First-principles data

Ru (space group P63/mmc), randomly located carbon interstitial defects (C_i), N_defects/N_sites = 12.0/100 | LDA on PBEsol geometries | density of states at the Fermi level: 0.88 states/(eV atom)
CoSi (space group P213), random substitution of silicon by cobalt, 24% of Si sites or 12.0 defects per 100 total sites, initial magnetic moments parallel | r2SCAN on PBEsol geometries (remark: this functional tends to overestimate metals' moments) | density of states at the Fermi level: 0.55 states/(eV atom)
Os (space group P63/mmc), free-standing 1.08 nm thick (0001) film, 5 atomic layers | RPBE on rescaled r2SCAN geometries | density of states at the Fermi level: 1.18 states/(eV atom)
AlTi (space group P4/mmm), freestanding [100]-oriented nanowire, 0.85 nm in diameter,, indices of the four-atom cell, 14 atoms per repeat, as Al7Ti7 | PBEsol on rescaled r2SCAN geometries | density of states at the Fermi level: 0.594 states/(eV atom)
AlRh (space group Pm-3m), freestanding [100]-oriented nanowire, 0.95 nm in diameter,, Al8Rh8 per period, 16 atoms in total | r²SCAN | density of states at the Fermi level: 0.325 states/(eV atom)
a-Ni2Si, quenched from the melt | LDA on PBEsol geometries (remark: a learned potential made the glass) | density of states at the Fermi level: 0.50 states/(eV atom) | energy above the Pnma crystal: 0.145 eV/atom
ScAl3 (space group Pm-3m), unsupported (111) film with a thickness of 0.24 nm, made, 1-atom-thick layer | PBEsol on rescaled r2SCAN geometries | density of states at the Fermi level: 1.03 states/(eV atom)
MoP (space group P-6m2), freestanding [2-1-10]-oriented nanowire, 0.58 nm in diameter,, Mo3P3 per period, 6 atoms in total | PBEsol on rescaled r2SCAN geometries (remark: functionals differ widely on its moments; its moments gain little, and may vanish with more k-points) | density of states at the Fermi level: 0.623 states/(eV atom)
Al (space group Fm-3m), freestanding [100]-oriented nanowire, 0.87 nm in diameter,, 15 atoms/cell | RPBE on rescaled r2SCAN geometries | density of states at the Fermi level: 0.528 states/(eV atom)
WC (space group P-6m2), unsupported (0001) film with a thickness of 2.98 nm, made, atomic layers: 21, termination: W on both faces | RPBE on rescaled r2SCAN geometries | density of states at the Fermi level: 0.180 states/(eV atom)
AlCo (space group Pm-3m), vacancies created by randomly removing Co atoms, concentration 24% on the cobalt sublattice, 11.8 per 100 sites overall | GGA-PBEsol | density of states at the Fermi level: 0.42 states/(eV atom)
Pt (space group Fm-3m), freestanding [100]-oriented nanowire, 0.86 nm in diameter,, 15 atoms/cell | GGA-PBEsol (remark: another spin state competes) | density of states at the Fermi level: 1.77 states/(eV atom)
Pd2Si (space group P-62m), free-standing 0.32 nm thick (11-20) film, 5 atomic layers, unlike faces with the top one Pd-terminated and cut 0.44 Å above the next Pd layer | PBEsol on rescaled r2SCAN geometries | density of states at the Fermi level: 0.471 states/(eV atom)
AlHf (space group Cmcm), random substitution of aluminum by hafnium, concentration 12% on the aluminum sublattice, 6.2 per 100 sites overall | GGA-PBEsol | density of states at the Fermi level: 0.65 states/(eV atom)
NiSi2 (space group Fm-3m), random substitution of silicon by phosphorus, concentration 4% on the silicon sublattice, 2.9 per 100 sites overall | LDA on PBEsol geometries | density of states at the Fermi level: 0.32 states/(eV atom)
HfSi (space group Pnma), randomly placed Si vacancies, 6.2 per 100 lattice sites, or 12% of the Si sites | LDA on PBEsol geometries | density of states at the Fermi level: 0.53 states/(eV atom)
Mo (space group Im-3m), unsupported (100) film with a thickness of 1.1 nm, made, 7 atomic layers thick, top surface covered by an ordered chlorine overlayer at 10.1 atoms nm⁻² | RPBE on rescaled r2SCAN geometries | N(EF) per atom of the conductor: 0.898 states/(eV atom)
CoSi2 (space group Fm-3m), freestanding [110]-oriented nanowire, 1.32 nm in diameter,, Co14Si27 per period, 41 atoms in total | RPBE on rescaled r2SCAN geometries (remark: functionals differ widely on its moments; its moments gain little, and may vanish with more k-points) | density of states at the Fermi level: 0.482 states/(eV atom)
NbAs (space group I41md), free-standing 0.44 nm diameter [100] nanowire, 3 atoms per repeat, as NbAs2 | PBEsol on rescaled r2SCAN geometries | density of states at the Fermi level: 0.710 states/(eV atom)
NiSi (space group Pnma), freestanding [010]-oriented nanowire, 0.43 nm in diameter,, Ni2Si2 per period, 4 atoms in total | PBEsol on rescaled r2SCAN geometries | broadened density of states at the Fermi level (EF in the band gap): 0.0079 states/(eV atom)
TaN (space group P-6m2), freestanding [0001]-oriented nanowire, 0.62 nm in diameter,, Ta4N4 per period, 8 atoms in total | PBEsol on rescaled r2SCAN geometries (remark: partly reconstructed from the ideal cut) | density of states at the Fermi level: 0.265 states/(eV atom)
IrSi (space group Pnma), freestanding [010]-oriented nanowire, 0.74 nm in diameter,, Ir5Si5 per period, 10 atoms in total | RPBE on rescaled r2SCAN geometries (remark: functionals differ widely on its moments; its moments gain little, and may vanish with more k-points) | density of states at the Fermi level: 0.630 states/(eV atom)
ZrN (space group Fm-3m), unsupported (100) film with a thickness of 1.15 nm, made, 5 monolayers | PBEsol on rescaled r2SCAN geometries | density of states at the Fermi level: 0.328 states/(eV atom)
Cu (space group Fm-3m), unsupported (111) film with a thickness of 0.62 nm, made, 3 atomic layers thick, top surface covered by an ordered oxygen overlayer at 9 atoms nm⁻² | r²SCAN (remark: magnetic here, unlike the bulk, perhaps spuriously; functionals differ widely on its moments) | N(EF) per atom of the conductor: 0.379 states/(eV atom)
VSi2 (space group P6222), unsupported (10-10) film with a thickness of 0.35 nm, made, 5 atomic layers, symmetric Si termination, as-cut d12 = 0.64 Å to the subsurface Si layer | r²SCAN (remark: magnetic here, unlike the bulk, perhaps spuriously; functionals differ widely on its moments) | density of states at the Fermi level: 0.446 states/(eV atom)
TiSi2 (space group Cmcm), vacancies created by randomly removing Si atoms, concentration 18% on the silicon sublattice, 12.1 per 100 sites overall | r2SCAN on PBEsol geometries | density of states at the Fermi level: 0.51 states/(eV atom)
Ta (space group Im-3m), unsupported (110) film with a thickness of 0.7 nm, made, 3 monolayers | r²SCAN | density of states at the Fermi level: 1.28 states/(eV atom)
RhSi (space group Pnma), unsupported (001) film with a thickness of 0.64 nm, made, 8 atomic planes, both surfaces ending in Si 0.93 Å above the adjacent Rh plane as cut | PBEsol on rescaled r2SCAN geometries | density of states at the Fermi level: 0.533 states/(eV atom)
Mo2N (space group I41/amd), unsupported (100) film with a thickness of 0.43 nm, made, 2 monolayers | PBEsol on rescaled r2SCAN geometries | density of states at the Fermi level: 0.957 states/(eV atom)
TaP (space group I41md), freestanding [100]-oriented nanowire, 1.2 nm in diameter,, Ta12P12 per period, 24 atoms in total | RPBE on rescaled r2SCAN geometries (remark: functionals differ widely on its moments; another spin state competes) | density of states at the Fermi level: 0.513 states/(eV atom)
a-Cu20Al80, quenched from the melt | GGA-PBEsol (remark: a learned potential made the glass) | density of states at the Fermi level: 0.38 states/(eV atom)
WSi2 (space group I4/mmm), random substitution of silicon by carbon, concentration 9% on the silicon sublattice, 5.8 per 100 sites overall | LDA on PBEsol geometries (remark: many defects may have changed form on relaxing; some light atoms bonded to each other) | density of states at the Fermi level: 0.19 states/(eV atom)